Within HSE06 hybrid DFT, a manganese substitutional on gallium (Mn(Ga)) in GaN (charge +1, spin 3/2, about Cs symmetry) is found to have a total spin-up minus spin-down population of the Ga atoms of 0.10 electrons, a total spin-up minus spin-down population of the Mn atoms of 3.11 electrons and a total spin-up minus spin-down population of the N atoms of -0.21 electrons.